PBEsol predicts that the (011) surface of PaVO5 (Pbcm) has a surface energy γ of 0.69 J m⁻².

r²SCAN predicts that Cu₇TiTa₇TcN₁₆(010) (C2/m) has a surface energy γ of 1.20 J m⁻².

r²SCAN gives the (110) surface of Na2TeO4 (Pbcn) a surface energy γ of 0.50 J m⁻².

r²SCAN predicts that MnTi₂O₄ spinel(100) has a surface energy γ of 1.21 J m⁻².

r²SCAN gives the (0001) surface of AgPb4V3O12 (P-3) a surface energy γ of 0.35 J m⁻².

r²SCAN gives FeRh₂Cu(100) (Fm-3m) a surface energy γ of 2.30 J m⁻².

LDA predicts that the (001) surface of SrCa2Be2ZnSi3 (Cmcm) has a surface energy γ of 1.21 J m⁻².

r²SCAN predicts that the (011) surface of Ca7Cu8NiO16 (Amm2) has a surface energy γ of 1.14 J m⁻².